Calculated properties

Within transition-state theory on HSE06-D3(BJ)//r2SCAN+rVV10, the etch step (*O)SiF3 + HF(g) + iPrOH(g) → *OH + CH3(CH(CH3)(OH))(g) + SiF4(g) (HF breaking the last Si-O back bond, with iPrOH as the proton's relay; once the site has reacted with 1 HF) on hydroxylated α-quartz SiO2(0001) with 9.7 geminal silanols per nm² (periodic surface cell, 1.44 nm² in area) (remark: r2SCAN+rVV10 missed its lab check on barriers) is found to have a lg(k/s⁻¹) at 25 °C, reactant already adsorbed of -10.6, a lg(k/s⁻¹) at 250 °C, reactant already adsorbed of -1.5 and a lg(k/s⁻¹) at 600 °C, reactant already adsorbed of 3.4.

Within transition-state theory on r2SCAN+rVV10, the ligand transfer Cl* + Hacnac → acnac* + HCl (acnac = 4-iminopent-2-en-2-olate), which hands acnac to a top Mg atom (originally bonded to 5 Cl) on (10-14)-oriented MgCl2 surface (periodic surface cell, 1.56 nm² in area) (remark: this method missed its lab check on barriers; the products lie above the transition state) is found to have a lg(k/s⁻¹) at 150 °C, reactant already adsorbed of -5.9, a lg(k/s⁻¹) at 250 °C, reactant already adsorbed of -2.2 and a lg(k/s⁻¹) at 350 °C, reactant already adsorbed of 0.3.

The reaction O-H* + SiH3(NiPr2) → O-SiH3* + HNiPr2 (first ligand exchange) on hydroxylated MgO(111), with 13.1 bridging OH per nm² (simulation box cross-sectional area: 0.91 nm2) was studied in transition-state theory on rev-vdW-DF2//r2SCAN+rVV10 (remark: r2SCAN+rVV10 missed its lab check on barriers; a higher saddle may lie on the way; a lower path may exist), where its lg(k/s⁻¹) for passage over the barrier from the adsorbed state at 100 °C equals 1.8, its lg(k/s⁻¹) for passage over the barrier from the adsorbed state at 200 °C equals 3.8, its lg(k/s⁻¹) for passage over the barrier from the adsorbed state at 300 °C equals 5.1 and its lg(k/s⁻¹) for passage over the barrier from the adsorbed state at 400 °C equals 6.0.

Within transition-state theory on ωB97M-V//r2SCAN+rVV10, the ligand transfer F* + AlCl(CH3)2 → CH3* + AlFCl(CH3), which hands CH3 to the added Zn atom (originally bonded to 5 F) on ZnF2(110) carrying one additional ZnF2 formula unit (periodic surface cell, 1.65 nm² in area) (remark: r2SCAN+rVV10 missed its lab check on barriers; a higher saddle may lie on the way; a surface atom is also pulled from its site; the products lie above the transition state) is found to have a lg(k/s⁻¹) at 150 °C, reactant already adsorbed of 9.0, a lg(k/s⁻¹) at 250 °C, reactant already adsorbed of 9.7 and a lg(k/s⁻¹) at 350 °C, reactant already adsorbed of 10.3.

The reaction PH3(g) → PH2* + H* (dissociative adsorption) at two neighbouring top atoms (bare Si and bare Si) on 4H-SiC (0001) surface with the remaining sites H-covered (slab model with a 0.98 nm² lateral cell) was studied in transition-state theory on r2SCAN+rVV10 (remark: this method missed its lab check on barriers; a spin crossing wasn't calculated), where its common logarithm of the rate constant in s⁻¹ for the adsorbed reactant to cross the barrier at 1600 °C equals 12.7.

The reaction O-H* + O-Ga(OH)2* → (O)2Ga(OH)* + H2O (condensation; following O-H* + GaMe3 → O-GaMe2* + CH4 and then O-GaMe2* + H2O → O-GaMe(OH)* + CH4 and then O-GaMe(OH)* + H2O → O-Ga(OH)2* + CH4; the grafted Ga is bonded to one O and one OH of the surface) on hydroxylated (-111) surface of monoclinic HfO2, bearing 2.3 terminal and 2.3 bridging OH groups per square nanometre (slab model with a 1.31 nm² lateral cell) was studied in transition-state theory on RPBE//r2SCAN+rVV10 (remark: not checked against measurements; the products lie above the transition state), where its log10(k/s⁻¹) at 100 °C equals -4.5, its log10(k/s⁻¹) at 200 °C equals -1.0, its log10(k/s⁻¹) at 300 °C equals 1.4 and its log10(k/s⁻¹) at 400 °C equals 3.0.

The reaction Be (adatom) + Ga (top layer) → Be (top layer) + Ga (adatom) (an adatom's exchange into the top layer) on clean GaP(110) (1.25 nm² cell) was studied in transition-state theory on rev-vdW-DF2//r2SCAN+rVV10 (remark: not checked against measurements), where its log10(k/s⁻¹) at 400 °C equals 10.0, its log10(k/s⁻¹) at 550 °C equals 10.5 and its log10(k/s⁻¹) at 700 °C equals 10.9.

The etch step (*N)3Si(NH2) + HF(g) + HF(g) → (*N)3SiF + HF(g) + NH3(g) (HF replacing NH2, with a second HF as the proton's relay) on amorphous Si3N4 with 4.3 NH2 and 4.3 NH per nm² (site with one Si atom initially bonded to four N atoms (1.73, 1.73, 1.79, 1.79 Å), 1.16 nm² surface cell) was studied in transition-state theory on RPBE//r2SCAN+rVV10 (remark: r2SCAN+rVV10 missed its lab check on barriers; a higher saddle may lie on the way; its edge-sharing tetrahedra may be unusually reactive; one patch of a glass that a learned potential made; one site of one small amorphous model; the saddle covers only a later part of the step; the surface is metastable, as it has a lower form), where its lg(k/s⁻¹) at 25 °C, reactant already adsorbed equals -2.2, its lg(k/s⁻¹) at 250 °C, reactant already adsorbed equals 4.1 and its lg(k/s⁻¹) at 600 °C, reactant already adsorbed equals 7.3.

The reaction H* + H* → H2(g) (recombinative desorption) at neighbouring atoms of two dimers in one row (Ge-H and Ge-H) on hydrogen-passivated germanium (001) 2×1 surface at −1.5% strain parallel to the surface (slab model with a 2.48 nm² lateral cell) was studied in transition-state theory on rev-vdW-DF2//r2SCAN+rVV10 (remark: r2SCAN+rVV10 missed its lab check on barriers), where its log10(k/s⁻¹) at 300 °C equals 3.3, its log10(k/s⁻¹) at 400 °C equals 5.0 and its log10(k/s⁻¹) at 500 °C equals 6.2.

Within transition-state theory on rev-vdW-DF2//r2SCAN+rVV10, the reaction O-H* + Zr(OMe)4 → O-Zr(OMe)3* + MeOH (first ligand exchange) on hydroxylated α-Al2O3(0001), with 15.3 bridging OH per nm² (1.37 nm² cell) (remark: r2SCAN+rVV10 missed its lab check on barriers; the products lie above the transition state) is found to have a lg(k/s⁻¹) for passage over the barrier from the adsorbed state at 100 °C of 9.8, a lg(k/s⁻¹) for passage over the barrier from the adsorbed state at 200 °C of 10.5, a lg(k/s⁻¹) for passage over the barrier from the adsorbed state at 300 °C of 10.9 and a lg(k/s⁻¹) for passage over the barrier from the adsorbed state at 400 °C of 11.2.

Within transition-state theory on HSE06-D3(BJ)//r2SCAN+rVV10, the reaction Si-H* + Sn(iPr)(NMe2)3 → Si-Sn(iPr)(NMe2)2* + HNMe2 (ligand exchange on a hydrogen-ended surface) on H-terminated Si(100)-(2×1) with one H per dimer atom (simulation box cross-sectional area: 1.18 nm2) (remark: not checked against measurements) is found to have a lg(k/s⁻¹) for passage over the barrier from the adsorbed state at 100 °C of 7.9, a lg(k/s⁻¹) for passage over the barrier from the adsorbed state at 200 °C of 8.9, a lg(k/s⁻¹) for passage over the barrier from the adsorbed state at 300 °C of 9.6 and a lg(k/s⁻¹) for passage over the barrier from the adsorbed state at 400 °C of 10.0.

The reaction NH2* + H* → NH* + H2(g) (elimination from an adsorbed fragment; the group's H leaves with the other site's H, and its N atom bonds to that site) at two bonded surface atoms (In-NH2 and N-H) on otherwise unpassivated InN(10-10) surface (slab model with a 1.61 nm² lateral cell) was studied in transition-state theory on RPBE//r2SCAN+rVV10 (remark: not checked against measurements; a higher saddle may lie on the way; the surface rearranged as it relaxed), where its log10(k/s⁻¹) at 400 °C equals -14.7, its log10(k/s⁻¹) at 550 °C equals -9.6 and its log10(k/s⁻¹) at 700 °C equals -6.1.

The reaction PH2* → PH* + H* (decomposition of an adsorbed fragment; the group's H moves to a surface C atom that is bonded to its site) at the two atoms of one dimer (C-PH2 and bare C) on otherwise H-covered diamond(001)-2×1 (1.01 nm² cell) was studied in transition-state theory on r2SCAN+rVV10 (remark: this method missed its lab check on barriers), where its log10(k/s⁻¹) at 700 °C equals 9.8, its log10(k/s⁻¹) at 900 °C equals 10.3 and its log10(k/s⁻¹) at 1100 °C equals 10.7.

Within transition-state theory on rev-vdW-DF2//r2SCAN+rVV10, the reaction Pt(MeCp)Me3 → Pt(MeCp)Me2* + Me* (dissociative adsorption) on bare Cu(111) surface (slab model with a 0.88 nm² lateral cell) (remark: r2SCAN+rVV10 missed its lab check on barriers; a higher saddle may lie on the way; crowded by its periodic images) is found to have a common logarithm of the rate constant in s⁻¹ for the adsorbed reactant to cross the barrier at 100 °C of 11.6, a common logarithm of the rate constant in s⁻¹ for the adsorbed reactant to cross the barrier at 200 °C of 11.9 and a common logarithm of the rate constant in s⁻¹ for the adsorbed reactant to cross the barrier at 300 °C of 12.1.

Within transition-state theory on HSE06-D3(BJ)//r2SCAN+rVV10, the reaction PH2C(CH3)3(g) → PHC(CH3)3* + H* (dissociative adsorption) at two atoms of one trimer (bare As and bare As) on (2×2) reconstruction of clean GaAs(111)B (slab model with a 1.66 nm² lateral cell) (remark: r2SCAN+rVV10 missed its lab check on barriers) is found to have a common logarithm of the rate constant in s⁻¹ for the adsorbed reactant to cross the barrier at 400 °C of -4.6, a common logarithm of the rate constant in s⁻¹ for the adsorbed reactant to cross the barrier at 550 °C of -1.3 and a common logarithm of the rate constant in s⁻¹ for the adsorbed reactant to cross the barrier at 700 °C of 0.9.

The reaction H* + H* → H2(g) (recombinative desorption) at two bonded surface atoms (Ga-H and N-H) on otherwise bare GaN(10-10) surface under +1.5% biaxial strain (slab model with a 1.35 nm² lateral cell) was studied in transition-state theory on ωB97M-V//r2SCAN+rVV10 (remark: r2SCAN+rVV10 missed its lab check on barriers), where its log10(k/s⁻¹) at 700 °C equals 0.4, its log10(k/s⁻¹) at 900 °C equals 2.6 and its log10(k/s⁻¹) at 1100 °C equals 4.2.